Simulation summary

- AgCu (space group P4/nmm), (001) slab, t_film = 7.2 Å: DFT (r2SCAN) γ_surf 1.00 J m-2
- MgHg2Te3 (space group I-4m2), (100) slab, t_film = 4.6 Å: DFT-PBEsol γ_surf 0.20 J m-2
- InYAl2N4 (space group P-42m), neutral Y vacancy defect, 32-atom supercell, referenced to the pure elements: DFT-PBE formation energy E_f 7.85 eV
- CdBeSeTe (space group P3m1), (11-20) slab, t_film = 6.2 Å: PBE+D3(BJ) (remark: doubtful: it includes the strain energy of another functional's geometry) γ_surf 0.50 J m-2
- Ge3Sn3N8 (space group C2), neutral H interstitial, 28-atom cell, from the pure elements: DFT-PBE (remark: doubtful: it includes the strain energy of another functional's geometry) formation energy E_f 0.47 eV
- TaMo3S8 (space group P-6m2), Fe on the Mo site (site 1 of 2), 1 out of 9: PBE+D3(BJ) cell length a 3.188 Å, cell length c 23.89 Å, ⟨d⟩ from the doped site to its 6 NNs 2.309 Å, relative change in volume per atom -0.840 %
- TiCrH (space group Amm2), (010) surface, 6.4 Å film: DFT-PBEsol (remark: doubtful) electronic DOS in a window of about ±0.2 eV centered on the Fermi energy 0.999 states/eV per atom
- In (space group Im-3m), (110) surface, 15.7 Å film: DFT-PBEsol workfunction 4.04 eV; vs measured: In (I4/mmm): work function 4.09 eV (polycrystal, photoelectric effect)